Formula; Symmetry; Functional; Volume [Å³ per atom]
KPtH3; P63/mmc; HSE06; 15.2
Cd6Au; R-3; SevenNet-l3i5 (machine-learned potential); 21.7